Calculated properties

Calculations on V₅TiC₄ in C2/m with DFT-r2SCAN yield a shear modulus of 114 GPa and a Young's modulus of 293 GPa.